optB88-vdW//rev-vdW-DF2 predicts that the elementary step N2H4* + F* ⟶ NH2NH* + HF* on F-precovered Mo(110) at 7.1 F per nm² (1.12 nm² cell) (remark: not checked against measurements; the layer rearranges into a higher form than its reference, and a lower one may exist; an adsorbed state may be short-lived) has a reaction energy with each species adsorbed separately of 0.55 eV.